Simulation summary

Calculations on P6/mmm YGa2(0001) on R-3m CdCN2(01-12) with r2SCAN+rVV10 yield a smallest cross-interface atomic separation of 2.33 angstrom and an interface dipole of 0.439 eV.
With r2SCAN+rVV10 with HSE06 band edges, we obtain for the Ho2O2Se(0001) (P-3m1)/Ca4As2O(001) (I4/mmm) heterointerface (remark: 4f levels left out) a VBO (film relative to the substrate) of -0.904 eV and a CBO (film relative to the substrate) of 0.199 eV.